Simulation summary

ordered MnHg0.5Cd0.5 [Fm-3m] was studied in LDA (VWN), where its density of electronic states g(E) within roughly 0.2 eV on either side of the Fermi level equals 0.614 states/eV per atom, its avg. Fermi velocity vF equals 3.807 10⁵ m/s and its largest atomic spin magnetic moment equals 3.745 μB.
intermetallic MnCoPd2 [Pmmm] (-0.5% uniaxial deformation along [001]) was studied in PBE, where its density of electronic states g(E) within roughly 0.2 eV on either side of the Fermi level equals 0.810 states/eV per atom, its avg. Fermi velocity vF equals 3.142 10⁵ m/s, its spin polarisation near the Fermi level equals -61.00 %, its largest atomic spin magnetic moment equals 3.612 μB, its strain energy equals 0.208 meV/atom and its uniaxial stress (tension positive) equals -1.079 GPa.
Within PBE+D3(BJ), hexagonal close-packed K (remark: doubtful: the k-mesh, or the interpolation on it, may be too coarse) is found to have a density of electronic states g(E) within roughly 0.2 eV on either side of the Fermi level of 0.745 states/eV per atom and an avg. Fermi velocity vF of 7.906 10⁵ m/s.
Within SCAN, fcc Ir [Fm-3m] is found to have a density of electronic states g(E) within roughly 0.2 eV on either side of the Fermi level of 0.767 states/eV per atom and an avg. Fermi velocity vF of 9.028 10⁵ m/s.